Simulation summary

zinc-blende GaP (space group F-43m), chlorine interstitial; r2SCAN meta-GGA; d_min(Cl–P), q = +1: 2.20 Å; d_min(Cl–Ga), q = -1: 2.39 Å